a (01-15)-oriented rhombohedral ordered In0.25Ga0.75Te surface (space group R3m) was studied in r2SCAN+rVV10 (remark: may be polar), where its specific surface energy equals 0.42 J/m2.
The (10-10) surface of Ba2La3Pd9P7 (space group P-6) (another cut) was studied in r2SCAN+rVV10, where its specific surface energy equals 1.15 J/m2.
Within r2SCAN, the (100) surface of NaTaPd6 (space group P4/mmm) is found to have a specific surface energy of 1.26 J/m2.
a (10-13)-oriented hexagonal ScRe3N6 surface (space group P6_322) was studied in r2SCAN, where its specific surface energy equals 2.06 J/m2.
a (1 0 1)-oriented orthorhombic Cs3W2Si2N8 surface (space group Pmm2) was studied in r2SCAN, where its specific surface energy equals 1.05 J/m2.
a (1 0 1)-oriented tetragonal Fe2Ga surface (space group P4/mmm) was studied in r2SCAN, where its specific surface energy equals 2.03 J/m2.
Within r2SCAN, the (11-22) surface of YZrRe4 (space group P63mc) is found to have a specific surface energy of 2.73 J/m2.
Within r2SCAN, a (1 1 0)-oriented tetragonal Ca2Pd9Hg surface (space group P4/mmm) is found to have a specific surface energy of 1.21 J/m2.
Within r2SCAN, the (111) surface of Ni7Si (space group P4332) is found to have a specific surface energy of 2.01 J/m2.
a (1 0 1)-oriented monoclinic Cs15AgPd8I16Cl32 surface (space group Cm) was studied in r2SCAN, where its specific surface energy equals 0.12 J/m2.
Within r2SCAN+U+rVV10, the (010) surface of Cu(NO3)2 (space group Pmn21) is found to have a specific surface energy of 0.19 J/m2.
Within r2SCAN, a (1 1 1)-oriented cubic Fe3Te4 surface (space group Fd-3m) is found to have a specific surface energy of 0.12 J/m2.
a (10-11)-oriented rhombohedral Ca3SiO surface (space group R-3m) was studied in r2SCAN, where its specific surface energy equals 1.04 J/m2.
Within r2SCAN, a (0001)-oriented trigonal Cu3Te2Se surface (space group P-3m1) is found to have a specific surface energy of 0.04 J/m2.
Within r2SCAN, a (1 1 -2)-oriented monoclinic La2AgSbO6 surface (space group P2_1/c) is found to have a specific surface energy of 1.04 J/m2.
Within r2SCAN+D4, a (0 0 1)-oriented tetragonal LaSbTe surface (space group P4/nmm) is found to have a specific surface energy of 0.42 J/m2.